Computed values

Ge substituting for B in Li2BF5 [Fddd] (1 in 4) was studied in HSE06, where its calculated largest gap near E_F equals 4.177 eV, its calculated E_gap (HOMO-LUMO) equals 2.745 eV, its M_tot per cell equals 1 μ_B and its max. atomic spin moment m_s equals 0.399 μ_B.
Ba4Ca5Se3Te6 [C2] was studied in LDA, where its mean atomic volume equals 32.6 A^3/atom.
Within LDA, an As atom occupying a P lattice site (As_P) in O8P2RuSr [C2/m] (on 1 of 6 sublattice sites) is found to have a M_tot per cell of 6 μ_B and a max. atomic spin moment m_s of 1.320 μ_B.
A film with its surfaces parallel to the (11-20) planes of Ir2MgZn6 (~7 Å slab cut parallel to {10-10} of the hexagonal parent structure, with Ag occupying the outermost Zn sites) was studied in HSE06, where its calculated electronic band gap equals 0.00 eV.